| compound | symmetry | functional | theoretical direct gap E_g,dir [eV] |
|---|---|---|---|
| rhombohedral LaCrSe₃ | R-3 | r2SCAN | 0.255 |